r2SCAN+rVV10 gives Pmn21 Cu2HgSiS4(010) on Pmn21 Ag3AsS4(010) a work of separation of 0.68 J/m2, a shortest interfacial contact distance of 2.30 Å and an interface dipole potential of -0.18 eV.

r2SCAN+rVV10 with HSE06 band edges gives Pt2Te3(0001) (R-3m)/In4Sn3O12(001) (P-1) (remark: this method failed a lab check: a barrier's change between two metals on one substrate) a ΦBn of -0.09 eV and a ΦBp of 2.87 eV.

r2SCAN+rVV10 predicts that 1L-MoSSe (Se side down)/Y(0001) has an unrelaxed work of separation W_sep of 1.622 J/m2, a vertical separation dz at the interface of 2.46 Å, a WF of the contact of 3.330 eV and a vacuum-level shift ΔE_vac upon sheet adsorption of 1.670 eV.

r²SCAN predicts that a NbO contact to SiGe(001) has a specific interface energy γi of 0.20 J/m2.

r2SCAN with HSE06 band edges gives NiGe on InGaP2(001) (remark: this method failed a lab check: a barrier's change between two contacts on one III–V crystal; this method failed a lab check: a barrier's change between two nitrides or other such compounds on Si or Ge) a ΦBn of 0.84 eV and a ΦBp of 0.89 eV.

r2SCAN+rVV10 gives the La2SiO5(−101)–Os(0001) interface a film–substrate separation of 2.11 Å.

r2SCAN with HSE06 band edges gives SnTa in contact with amorphous HfO2 (remark: a learned potential made the glass; doubtful) a ΦBp of 3.558 eV.

r2SCAN+rVV10 with HSE06 band edges predicts that P63/mmc SrCuAs(10-10) on Fm-3m GeTe(100) has a valence band offset of SrCuAs with respect to GeTe of 0.50 eV and a conduction band offset of SrCuAs with respect to GeTe of 0.75 eV.

r2SCAN+rVV10 gives a Rh(111) (Fm-3m)/ZnAl2S4(110) (Fd-3m) stack a shortest interfacial contact distance of 2.18 Å and an interface dipole potential of 0.18 eV.

r2SCAN+rVV10 predicts that an AlSb(110) (F-43m)/CdZnTe2(112) (P-4m2) [zincblende (110)] stack has a work of separation of 1.13 J/m2, a shortest interfacial contact distance of 2.62 Å and an interface dipole energy of 0.10 eV.

HSE06+SOC predicts that the In0.375Al0.625As/In0.8125Al0.1875As heterojunction on InP(001) has a conduction band offset of In0.8125Al0.1875As with respect to In0.375Al0.625As of -0.598 eV, a valence band offset of In0.375Al0.625As with respect to In0.8125Al0.1875As of -0.262 eV, a calculated band gap of In0.375Al0.625As of 1.611 eV and a calculated band gap of In0.8125Al0.1875As of 0.751 eV.

r2SCAN+rVV10 with HSE06 band edges gives ZnAs2(010) (P2_1/c)/GaN(110) (F-43m) a valence band offset of ZnAs2 with respect to GaN of 1.57 eV and a conduction band offset of ZnAs2 with respect to GaN of -0.56 eV.

r²SCAN predicts that O impurity at the As site of the TiN(001)/In0.5Ga0.5As(001) heterointerface (at a coverage of 1.44 × 10¹⁴ atoms cm⁻²) (remark: the Fermi level reaches a band edge; an idealized interface; this method failed its lab check on Si and Ge) has an electron SBH of -0.54 eV and a p-type Schottky barrier height of 0.83 eV.

r2SCAN+rVV10 with HSE06 band edges predicts that Ag2SiS3(10-1) (P2_1/c)/MoS2(0001) (P6_3/mmc) has a valence band offset of Ag2SiS3 with respect to MoS2 of -0.37 eV and a conduction band offset of Ag2SiS3 with respect to MoS2 of 0.69 eV.

r2SCAN+rVV10 with HSE06 band edges predicts that HoAs(100) (Fm-3m)/CdSe(100) (F-43m) (remark: this method failed a lab check: a barrier's change between two metals on one substrate; 4f levels left out) has a ΦBn of 0.04 eV and a ΦBp of 1.35 eV.

r2SCAN+rVV10 gives Fm-3m LiBr(110) on R-3 ZnPtF6(01-12) a work of separation of 0.70 J/m2, a shortest interfacial contact distance of 1.79 Å and an interface dipole potential of -1.12 eV.